transition-state theory on HSE06-D3(BJ)//r2SCAN+rVV10 gives the reaction Mo(CO)6 → Mo(CO)5* + CO at a full inhibitor layer of pivalic acid (bound by tBuCOOH + OH* → C5H9O2* + H2O; 2.8 per nm²) on amorphous SiO2 film surface with an areal OH density of 4.1/nm² (supercell area 1.45 nm², p_gas = 10 Pa) (remark: not checked against measurements; one patch of a glass that a learned potential made; the slab has a lower form; with estimated vibrations) a log10 of the net rate per site in s⁻¹ at 150 °C, ignoring competing reactions of -19.5, a log10 of the net rate per site in s⁻¹ at 250 °C, ignoring competing reactions of -15.8 and a log10 of the net rate per site in s⁻¹ at 350 °C, ignoring competing reactions of -13.3.

transition-state theory on optB88-vdW//r2SCAN+rVV10 gives the reaction HfCp(NMe2)3 → C11H22HfN3* + H* (by C-H scission; HfCp(NMe2)3 = (cyclopentadienyl)tris(dimethylamido)hafnium) at a full inhibitor layer of aniline (bound by aniline → C6H6N* + ½ H2; 5.4 per nm²) on bare (111) face of copper (supercell area 1.48 nm², p_gas = 10 Pa) (remark: not checked against measurements; a surface atom is drawn up, over an unknown barrier; from a constrained structure, not a true saddle; the final products' energy is unknown; with estimated vibrations) a log10 of the net rate per site in s⁻¹ at 150 °C, ignoring competing reactions of -28.5, a log10 of the net rate per site in s⁻¹ at 250 °C, ignoring competing reactions of -23.5 and a log10 of the net rate per site in s⁻¹ at 350 °C, ignoring competing reactions of -20.2.

transition-state theory on optB88-vdW//r2SCAN+rVV10 predicts that the reaction [C4H10O3P]H* + Hf(OtBu)4 → [C4H10O3P]Hf(OtBu)3* + tBuOH (Hf(OtBu)4 = tetrakis(tert-butoxo)hafnium) at a full inhibitor layer of butylphosphonic acid (bound by BuPO3H2 → PC4H10O3* + ½ H2; 5.4 per nm²), less one molecule per cell, on bare (110) face of tungsten (supercell area 1.48 nm², p_gas = 10 Pa) (remark: not checked against measurements; a higher saddle may lie on the way; a product has no bond to the surface, and might desorb; an inhibitor lifts off the surface, over an unknown barrier; an unconfirmed saddle; the reference layer relaxed to a lower form; with estimated vibrations) has a log10 of the net rate per site in s⁻¹ at 150 °C, ignoring competing reactions of -4.6, a log10 of the net rate per site in s⁻¹ at 250 °C, ignoring competing reactions of -5.1 and a log10 of the net rate per site in s⁻¹ at 350 °C, ignoring competing reactions of -5.4.

transition-state theory on optB88-vdW//r2SCAN+rVV10 gives the reaction [C2H3O2]* + WF6 → F* + [C2H3O2]WF5* at a full inhibitor layer of acetic acid (bound by AcOH + OH* → C2H3O2* + H2O; 5.4 per nm²) on amorphous Al2O3 with 7.2 OH per nm² (1.11 nm² cell, gas at 10 Pa) (remark: not checked against measurements; an unconfirmed saddle; one patch of a glass that a learned potential made; other bonds change too; the product can fall back, so it assumes a further step that takes 1 s; the reference layer relaxed to a lower form; the slab has a lower form; with estimated vibrations) a log10 of the net rate per site in s⁻¹ at 250 °C, ignoring competing reactions of -15.7, a log10 of the net rate per site in s⁻¹ at 400 °C, ignoring competing reactions of -15.1 and a log10 of the net rate per site in s⁻¹ at 550 °C, ignoring competing reactions of -14.7.

transition-state theory on r2SCAN+rVV10 gives the reaction MoO2Cl* + H2 → (MoO2Cl·H2)* (with its H-H bond parted) on TiN(111), with a full layer of O in the places of the next N, and H on one O in three, carrying the product of O-H* + MoO2Cl2 → O-MoO2Cl* + HCl (supercell area 0.93 nm², p_gas = 10 Pa) (remark: not checked against measurements; includes a surface proton's move; other bonds change too; with estimated vibrations) a log10 of the net rate per site in s⁻¹ at 150 °C, ignoring competing reactions of -19.7, a log10 of the net rate per site in s⁻¹ at 250 °C, ignoring competing reactions of -15.5, a log10 of the net rate per site in s⁻¹ at 350 °C, ignoring competing reactions of -12.6 and a log10 of the net rate per site in s⁻¹ at 450 °C, ignoring competing reactions of -10.5.

transition-state theory on HSE06-D3(BJ)//r2SCAN+rVV10 gives the reaction NH2* + BuSH → SBu* + NH3 (BuSH = butanethiol) on a-Si3N4 surface bearing 4.3 NH2 groups and 4.3 NH groups per nm² (supercell area 1.16 nm², p_gas = 10 Pa) (remark: r2SCAN+rVV10 missed its lab check on sticking probabilities; its edge-sharing tetrahedra may be unusually reactive; one patch of a glass that a learned potential made; the slab has a lower form) a log10 of the net rate per site in s⁻¹ at 150 °C, ignoring competing reactions of -5.0, a log10 of the net rate per site in s⁻¹ at 250 °C, ignoring competing reactions of -4.4, a log10 of the net rate per site in s⁻¹ at 350 °C, ignoring competing reactions of -3.9 and a log10 of the net rate per site in s⁻¹ at 450 °C, ignoring competing reactions of -3.6.

transition-state theory on r2SCAN+rVV10 predicts that the reaction Si2H6 → SiH2(SiH3)* + H* (opening one of the surface's Si-Si bonds) on Cl-capped silicon (100)-(2×1) surface, one Cl on each atom of the dimers (supercell area 1.18 nm², p_gas = 10 Pa) (remark: this method missed its lab check on sticking probabilities; a higher saddle may lie on the way; a lower, reacted state exists; the product can fall back, so it assumes a further step that takes 1 s; with estimated vibrations) has a log10 of the net rate per site in s⁻¹ at 150 °C, ignoring competing reactions of -23.1, a log10 of the net rate per site in s⁻¹ at 250 °C, ignoring competing reactions of -19.3, a log10 of the net rate per site in s⁻¹ at 350 °C, ignoring competing reactions of -18.1 and a log10 of the net rate per site in s⁻¹ at 450 °C, ignoring competing reactions of -17.4.

transition-state theory on optB88-vdW//r2SCAN+rVV10 predicts that the reaction [C6H6N]* + Ru(EtCp)2 → EtCp* + [C6H6N]Ru(EtCp) (Ru(EtCp)2 = bis(ethylcyclopentadienyl)ruthenium) at a full inhibitor layer of aniline (bound by aniline + OH* → C6H6N* + H2O; 4.2 per nm²) on amorphous HfO2 film surface with an areal OH density of 6.7/nm² (supercell area 1.19 nm², p_gas = 10 Pa) (remark: not checked against measurements; from a constrained structure, not a true saddle; one patch of a glass that a learned potential made; the final products' energy is unknown; with estimated vibrations) has a log10 of the net rate per site in s⁻¹ at 150 °C, ignoring competing reactions of -58.2, a log10 of the net rate per site in s⁻¹ at 250 °C, ignoring competing reactions of -47.5 and a log10 of the net rate per site in s⁻¹ at 350 °C, ignoring competing reactions of -40.1.

transition-state theory on rev-vdW-DF2//r2SCAN+rVV10 predicts that the reaction aniline → NHPh* + H* (by N-H scission) on bare (0001) face of ruthenium (supercell area 1.01 nm², p_gas = 10 Pa) (remark: this method missed its lab check on sticking probabilities; assumes that the H is carried off; with estimated vibrations) has a log10 of the net rate per site in s⁻¹ at 150 °C, ignoring competing reactions of 4.2, a log10 of the net rate per site in s⁻¹ at 250 °C, ignoring competing reactions of 4.4, a log10 of the net rate per site in s⁻¹ at 350 °C, ignoring competing reactions of 4.3 and a log10 of the net rate per site in s⁻¹ at 450 °C, ignoring competing reactions of 4.3.

transition-state theory on rev-vdW-DF2//r2SCAN+rVV10 predicts that the reaction MoOF4 → MoOF3* + F* at a full inhibitor layer of aniline (bound by aniline → C6H6N* + ½ H2; 2.6 per nm²), less one molecule per cell, on bare (110) face of molybdenum (supercell area 1.54 nm², p_gas = 10 Pa) (remark: not checked against measurements; from a constrained structure, not a true saddle; its electronic state is in doubt; the product can fall back, so it assumes a further step that takes 1 s; with estimated vibrations) has a log10 of the net rate per site in s⁻¹ at 250 °C, ignoring competing reactions of 1.3, a log10 of the net rate per site in s⁻¹ at 400 °C, ignoring competing reactions of 1.0 and a log10 of the net rate per site in s⁻¹ at 550 °C, ignoring competing reactions of 0.8.

transition-state theory on optB88-vdW//r2SCAN+rVV10 gives the reaction Hf(NMe2)4 → C8H23HfN4* + H* (by C-H scission; Hf(NMe2)4 = tetrakis(dimethylamido)hafnium) at a full inhibitor layer of (dimethylamino)trimethylsilane (bound by SiMe3(NMe2) → SiC5H14N* + ½ H2; 2.0 per nm²), less one molecule per cell, on bare Co(0001) (1.47 nm² cell, gas at 10 Pa) (remark: not checked against measurements; an unconfirmed saddle; assumes that the H is carried off; with estimated vibrations) a log10 of the net rate per site in s⁻¹ at 150 °C, ignoring competing reactions of 1.8, a log10 of the net rate per site in s⁻¹ at 250 °C, ignoring competing reactions of 0.6 and a log10 of the net rate per site in s⁻¹ at 350 °C, ignoring competing reactions of -0.3.

transition-state theory on r2SCAN+rVV10 predicts that the reaction BuSH → SBu* + H* (by S-H scission; BuSH = butanethiol) on hydroxylated monoclinic ZrO2 (-111) surface with a bridging OH density of 4.5 nm⁻² (supercell area 1.33 nm², p_gas = 10 Pa) (remark: this method missed its lab check on sticking probabilities; includes a rearrangement of the surface; the product can fall back, so it assumes a further step that takes 1 s) has a log10 of the net rate per site in s⁻¹ at 150 °C, ignoring competing reactions of 0.1, a log10 of the net rate per site in s⁻¹ at 250 °C, ignoring competing reactions of -2.5, a log10 of the net rate per site in s⁻¹ at 350 °C, ignoring competing reactions of -4.4 and a log10 of the net rate per site in s⁻¹ at 450 °C, ignoring competing reactions of -5.7.